Calculated properties

When Ta4Ir5Ga (Pmmm) is calculated with r²SCAN, the worst-axis ρ0λ is 24.4 ×10⁻¹⁶ Ω m². We ran r²SCAN on Zr₉W₄B (P6₃/mmc, no. 194) and found that its worst-axis ρ0λ is 40.3 ×10⁻¹⁶ Ω m². We ran r²SCAN on Ba₃Ag₂Sn₄ (C2/m, no. 12) and found that its worst-axis ρ0λ is 86.3 ×10⁻¹⁶ Ω m². When ZrFe4As2 (P42/mnm) is calculated with r²SCAN, the worst-axis ρ0λ is 22.8 ×10⁻¹⁶ Ω m² and the spin polarisation of the current is 11 %. When HfPtIn (P6̄2c, no. 190) is calculated with r²SCAN, the worst-axis ρ0λ is 92.3 ×10⁻¹⁶ Ω m². We ran r²SCAN on BaCu4As3 (P4/mmm) and found that its worst-axis ρ0λ is 25.7 ×10⁻¹⁶ Ω m². When Zr₅Sb (C2/m, no. 12) is calculated with r²SCAN, the worst-axis ρ0λ is 20.4 ×10⁻¹⁶ Ω m². When Ca2Rh3AuSn4 (P-4m2) is calculated with r²SCAN, the worst-axis ρ0λ is 25.2 ×10⁻¹⁶ Ω m². We ran r²SCAN on Ti₂Ta₄C₃As₃ (C2/c, no. 15) and found that its worst-axis ρ0λ is 22.3 ×10⁻¹⁶ Ω m². When VRuRh (P63/mmc) is calculated with r²SCAN, the worst-axis ρ0λ is 15.7 ×10⁻¹⁶ Ω m². We ran r²SCAN on NdPdSn (P6̄2m, no. 189) and found that its worst-axis ρ0λ is 45.5 ×10⁻¹⁶ Ω m². We ran r²SCAN on NiPt₃Si₄ (P2₁/m, no. 11) and found that its worst-axis ρ0λ is 24.6 ×10⁻¹⁶ Ω m². When Fe₂Ni₅Pt₅ (C2/m, no. 12) is calculated with r²SCAN, the worst-axis ρ0λ is 13.6 ×10⁻¹⁶ Ω m² and the spin polarisation of the current is 55 %. We ran r²SCAN on Sr3MnN3 (P63/m) and found that its worst-axis ρ0λ is 477 ×10⁻¹⁶ Ω m² and its spin polarisation of the current is 100 %. We ran r²SCAN on MgCuGa₅ (P4/mmm, no. 123) and found that its worst-axis ρ0λ is 8.78 ×10⁻¹⁶ Ω m². When La₂PdCuGe₂ (P6̄m2, no. 187) is calculated with r²SCAN, the worst-axis ρ0λ is 271 ×10⁻¹⁶ Ω m².